DFT results

r2SCAN run on amorphous In-Ga-Zn oxide (In:Ga:Zn = 1:2:1), O atom (bonded to 1 In and 2 Ga; 3.95 Å from the defect) at an O vacancy with two H 2.2 and 4.7 Å away (charge +2; as one H on metal and a hydroxyl; the missing O was bonded to 2 In, 1 Ga and 1 Zn; the metals nearest to the vacant site are Zn at 2.0 Å, Ga at 2.1 Å, In at 2.5 Å, In at 2.9 Å and Ga at 3.2 Å) (remark: not checked against measurements; a learned potential made the glass; without the cell's charged background, about 0.2 eV higher per unit of positive charge; with the core hole its sign may differ) finished: initial-state O 1s binding-energy shift (relative to its element's mean in the defect-free film) = 0.32 eV, initial-state O 1s binding-energy shift (relative to the same atom without the defect) = -0.09 eV
r2SCAN run on amorphous gallium zinc oxide with an atomic Ga:Zn ratio of 2:1, O atom (bonded to 2 Ga and 1 Zn; 3.65 Å from the defect) at interstitial H (charge +1; as a hydroxyl; nearest metals Ga at 2.3 Å, Ga at 2.4 Å, Ga at 2.6 Å, Zn at 2.6 Å and Zn at 3.0 Å) (remark: not checked against measurements; a learned potential made the glass; without the cell's charged background, about 0.2 eV higher per unit of positive charge; with the core hole its sign may differ) finished: initial-state O 1s binding-energy shift (relative to its element's mean in the defect-free film) = -0.19 eV, initial-state O 1s binding-energy shift (relative to the same atom without the defect) = -0.03 eV
r2SCAN run on amorphous phase of In-Ga-Zn-O with 2:1:3 cation stoichiometry, O atom (of a hydroxyl; neighbours Zn at 2.02 Å (which has 5 O), In at 2.17 Å (6 O), Zn at 2.18 Å (5 O); H at 0.981 Å; 0.98 Å from the defect) at interstitial H (charge +1; as a hydroxyl; nearest metals Zn at 2.4 Å, Ga at 2.4 Å, In at 2.4 Å, Zn at 2.6 Å and In at 2.7 Å) (remark: not checked against measurements; a learned potential made the glass; includes a lasting rearrangement of the glass; without the cell's charged background, about 0.2 eV higher per unit of positive charge; with the core hole its sign may differ) finished: initial-state O 1s binding-energy shift (relative to its element's mean in the defect-free film) = 0.60 eV, initial-state O 1s binding-energy shift (relative to the same atom without the defect) = 0.94 eV
r2SCAN run on amorphous indium gallium oxide with an atomic In:Ga ratio of 3:1, O atom (bonded to 2 In and 2 Ga; 3.87 Å from the defect) at interstitial H (charge +1; as a hydroxyl; nearest metals Ga at 2.2 Å, In at 2.6 Å, In at 3.0 Å, Ga at 3.1 Å and In at 3.2 Å) (remark: not checked against measurements; a learned potential made the glass; without the cell's charged background, about 0.2 eV higher per unit of positive charge; with the core hole its sign may differ) finished: initial-state O 1s binding-energy shift (relative to its element's mean in the defect-free film) = 0.06 eV, initial-state O 1s binding-energy shift (relative to the same atom without the defect) = 0.28 eV
r2SCAN run on amorphous Ga-Zn oxide (Ga:Zn = 1:2), O atom (bonded to 4 Zn; 2.69 Å from the defect) at an O vacancy with one H 2.6 Å away (charge -1; as H on metal; the missing O was bonded to 4 Zn; the metals nearest to the vacant site are Zn at 1.5 Å, Zn at 1.6 Å, Zn at 1.8 Å, Zn at 2.1 Å and Zn at 3.5 Å) (remark: not checked against measurements; a learned potential made the glass; metals trap two of the electrons, and in HSE06 such forms are almost never as stable as charge +1; without the cell's charged background, about 0.2 eV higher per unit of positive charge; with the core hole its sign may differ) finished: initial-state O 1s binding-energy shift (relative to its element's mean in the defect-free film) = -0.07 eV, initial-state O 1s binding-energy shift (relative to the same atom without the defect) = -0.32 eV
r2SCAN run on amorphous Ga-Zn oxide (Ga:Zn = 5:1), O atom (bonded to 2 Ga and 1 Zn; 3.67 Å from the defect) at an O vacancy (charge +2; the missing O was bonded to 2 Ga and 1 Zn; nearest metals Zn at 2.1 Å, Ga at 2.4 Å, Ga at 2.6 Å, Ga at 2.9 Å and Ga at 3.2 Å) (remark: not checked against measurements; a learned potential made the glass; without the cell's charged background, about 0.2 eV higher per unit of positive charge; with the core hole its sign may differ) finished: initial-state O 1s binding-energy shift (relative to its element's mean in the defect-free film) = -0.39 eV, initial-state O 1s binding-energy shift (relative to the same atom without the defect) = 0.12 eV
r2SCAN run on amorphous In-Ga-Zn oxide (In:Ga:Zn = 2:3:1), O atom (bonded to 1 In, 1 Ga and 1 Zn; to 2 In, 1 Ga and 1 Zn without the defect; 3.61 Å from the defect) at interstitial H (charge -1; as a hydroxyl; nearest metals In at 2.6 Å, Ga at 2.8 Å, In at 2.9 Å, Ga at 3.0 Å and In at 3.1 Å) (remark: not checked against measurements; a learned potential made the glass; metals trap two of the electrons, and in HSE06 such forms are almost never as stable as charge +1; includes a lasting rearrangement of the glass; without the cell's charged background, about 0.2 eV higher per unit of positive charge; with the core hole its sign may differ) finished: initial-state O 1s binding-energy shift (relative to its element's mean in the defect-free film) = -0.61 eV, initial-state O 1s binding-energy shift (relative to the same atom without the defect) = 0.00 eV
r2SCAN run on amorphous indium gallium oxide with an atomic In:Ga ratio of 1:2, O atom (bonded to 2 In and 1 Ga; 3.41 Å from the defect) at an O vacancy holding one H (charge +1; as H on metal; the missing O was bonded to 2 Ga; nearest metals Ga at 1.8 Å, Ga at 2.0 Å, Ga at 2.7 Å, In at 3.3 Å and In at 3.6 Å) (remark: not checked against measurements; a learned potential made the glass; without the cell's charged background, about 0.2 eV higher per unit of positive charge; with the core hole its sign may differ) finished: initial-state O 1s binding-energy shift (relative to its element's mean in the defect-free film) = 0.05 eV, initial-state O 1s binding-energy shift (relative to the same atom without the defect) = 0.02 eV